First-principles data

Task: estimate the SevenNet-0 (machine-learned potential) result for GeO8SiTi2 (space group C2/m, No. 12) (remark: without LO-TO splitting).
Answer: highest Γ-point phonon frequency 787 cm-1

Q: What does DFT-PBE give for zinc-blende CdSe (space group F-43m, No. 216) (remark: without LO-TO splitting)?
A: The highest Γ-point phonon frequency is 156 cm-1.
Measurements on CdSe (F-43m) find a zone-centre TO phonon of 169 cm⁻¹ (zincblende, 300 K).

Task: estimate the Stillinger-Weber (force field) result for Zn2SSe (space group P63mc) (remark: without LO-TO splitting).
Answer: highest Γ-point phonon frequency 446 cm-1

Q: What does DFT-PBEsol give for rock-salt ScS (space group Fm-3m) (-0.75% biaxial strain in the (110) plane) (remark: without LO-TO splitting)?
A: The highest Γ-point phonon frequency is 341 cm-1.